Task: estimate the hybrid DFT (HSE06) result for a La-for-Sb substitution (La<sub>Sb</sub>) in tellurantimony (Sb<sub>2</sub>Te<sub>3</sub>).
Answer: distance from the La atom to its nearest neighbour, Te (charge 0) 3.17 Å and displacement of the La atom from the lattice site (charge 0) 0.02 Å